According to hybrid DFT (HSE06), Cd2TeSe in Pmc21, #26 has a calculated band gap of 1.4 eV.
At the DFT (r2SCAN) level, the (11-20) Cu2SeS surface in P3m1, #156 shows a vacuum work function of 5.4 eV.
At the DFT (r2SCAN) level, Ba3Ca3IrGa2 in P-62m, #189 shows a volume of 34 Å3/atom.
According to r²SCAN+U, MoO3 (molybdic oxide) in Pc, #7 has a magnetic moment per atom of 0.0 μB per atom.
According to r²SCAN+rVV10, Y12O11(O2)7 in P1, #1 (face: (1 1 -5)) has a relative area of the most exposed facet family in the Wulff construction of 53 % and an area fraction of {11−5} facets in the Wulff shape of 24 %.
According to DFT (r2SCAN), ZnGe2S2Br2 in Pm has a density of 3.84 g/cm³, an energy relative to the most stable decomposition products of 68 meV/atom and an E_coh per atom of 3.08 eV per atom.
At the r²SCAN+rVV10 level, Hf3TeSe5 in P31m shows a magnetic moment per atom of 0.0 μB per atom.
According to DFT (r2SCAN), Nb3MoMnBeSi2 in C2/m, #12 has a volume of 14 Å3/atom.